First-principles data

TiAl3-type Pd$_{3}$Tl [I4/mmm, No. 139], neutral missing palladium atom; r2SCAN with the RPA's correction; formation energy of a neutral Pd vacancy including the random phase approximation correction: 1.07 eV
monoclinic Sc$_{2}$Zr$_{3}$Ge$_{4}$ (scandium zirconium germanide) [P2$_{1}$/c, No. 14]; r2SCAN; average volume per atom: 19.7 Å³/atom
orthorhombic Ge$_{2}$N$_{3}$H [Cmc2$_{1}$, No. 36]; HSE06; average volume per atom: 11.7 Å³/atom
ZnAlSbTe [R3m]; r2SCAN+rVV10; volumetric mass density: 4.94 g/cm3; energy above the convex hull of competing phases: 9 meV per atom; E$_{coh}$: 3.04 eV per atom